* palladium copper selenide Pd6Cu5Se [Immm]: r2SCAN meta-GGA plasma frequency ωp 3.12 eV, rms electron group velocity at EF 3.96 ×10⁵ m/s, interconnect figure of merit ρλ 21.0 ×10⁻¹⁶ Ω m², lowest Drude plasma frequency 2.85 eV, maximum plasma energy ħω_p 3.52 eV, ρ × λ (best axis) 17.1 ×10⁻¹⁶ Ω m²